crystal & symmetry & case & theory & density of states within about 0.2 eV of the Fermi level [states/eV per atom] \\
\hline
hexagonal LaIn2 & P6_3/mmc, No. 194 & on the lattice of SrIn2 & LDA & 0.627 \\